Simulation summary

InGaZnO4 in a low-density amorphous state at 5.53 g/cm³, Ga atom (bonded to 4 O at 1.83 to 1.98 Å), no defects, quench #6; LAK on r2SCAN geometries (remark: such values missed their lab check; a learned potential made the glass); quadrupole coupling C_Q of ⁷¹Ga 21.6 MHz
CH3F/Mo(110), clean surface, adsorbed as the whole molecule, 0.89 per square nanometre; RPBE (remark: the same calculation in r2SCAN+rVV10 missed its lab check); adsorption energy (negative if bound) -0.03 eV
SiO2-covered Si(110), Si atom (bonded to 1 H at 1.59 Å and 3 Si at 2.34 to 2.35 Å; bonded to the added H; 8.7 Å into the Si from the interface) at interstitial H (charge +1; 7.6 Å into the Si from the interface) in a stack; HSE06 ΔSCF (remark: atoms' shifts narrowly missed their lab check; one small model of the interface; the frozen core made Si's shifts 12% too large in test molecules); core-level Si 2p binding-energy shift (relative to the same atom without the defect) 1.15 eV
H-covered Si(111), reaction Si2H6(g) + H* → SiH3* + SiH4(g) (exchange with a surface group; the molecule's Si atom gives one of its own H atoms to the leaving group, and takes the surface's) at a surface Si atom, 1.15 nm² cell; r2SCAN+rVV10; lower bound on the transition state's imaginary frequency 99 cm-1
bixbyite In2O3 [Ia-3], vacancy of In, on the In site with 6 O neighbours at a mean 2.19 Å, net spin 3 μB at charge +2 and 2 μB at charge +1; DD-r2SCAN (remark: the same atoms are lower as another defect; the spin is unsure; such barriers missed their lab check, and real ones can be far lower); Marcus capture barrier (electron capture at charge +2) 0.36 eV
hexagonal La2O3 [P-3m1, No. 164], hydrogen interstitial, M_tot = 0 μ_B at q = +1, M_tot = 1 μ_B at q = 0; DD-r2SCAN (remark: one charge is never the lowest (negative U); such values missed their lab check); relaxation energy (charge +1, from the geometry of charge 0) 1.07 eV; Huang Rhys factor (charge +1, from the geometry of charge 0) 32; effective phonon energy (charge +1, along the +1/0 configuration coordinate) 28 meV; effective phonon energy (charge 0, along the +1/0 configuration coordinate) 27 meV
gas-phase dissociative ionization e⁻ + AlMe3(SMe2) → AlMe3⁺ + Me2S + 2 e⁻; CCSD(T)//ωB97X-D3(BJ) (remark: not checked against measurements); thermochemical threshold energy at 0 K 9.71 eV
bare monoclinic HfO2(-111), ordered monolayer of the sulfonic acid C18H38O3S (R-SO3H → RSO3* + H*, R = octadecyl, H* on a surface anion), 4.58 molecules per nm², 2 per cell; optB88-vdW on rev-vdW-DF2 geometries (remark: this kind of calculation missed its lab check; such changes were mostly too negative); change in work function on coating (the step in the vacuum level, with no band bending) -0.69 eV
the gas-phase dissociative ionization e⁻ + nHexNH2 → NH2CH2CH2CH2CH2⁺ (rearranged) + C2H5 + 2 e⁻, parent molecule: hexylamine; B2GP-PLYP-D3(BJ)//ωB97X-D3(BJ) (remark: this method's mean absolute error is over its lab check's limit); thermochemical threshold energy at 0 K 8.74 eV
α-quartz SiO2(0001) with 9.7 geminal silanols per nm², etch step (*O)SiF3 + HF(g) → *OH + SiF4(g) (HF breaking the last Si-O back bond; once the site has reacted with 1 HF), 1.44 nm² cell; ωB97M-V//r2SCAN+rVV10 (remark: r2SCAN+rVV10 missed its lab check on barriers; a higher saddle may lie on the way); activation barrier (from the adsorbed state) 1.52 eV; transition-state energy (relative to the separated reactants) 1.06 eV; reverse barrier (from the adsorbed products) 1.57 eV
CH2OH adsorbed on Rh(111) precovered with 6.0 CO per nm², 1.01 nm² cell; r2SCAN+rVV10//rev-vdW-DF2 (remark: the same calculation in rev-vdW-DF2 missed its lab check on clean surfaces; the slab's lower magnetic state isn't used); formation energy (against CH4(g), H2O(g) and H2(g)) 0.56 eV; change in adsorption energy from the clean surface (positive if weaker) -0.31 eV
WF4 adsorbed on the W(110) surface; detailed balance with unit sticking on rev-vdW-DF2 (remark: this method missed its lab check on binding energies); log10 of the desorption rate constant in s⁻¹ (200 °C) -27.9; log10 of the desorption rate constant in s⁻¹ (300 °C) -20.0; log10 of the desorption rate constant in s⁻¹ (400 °C) -14.5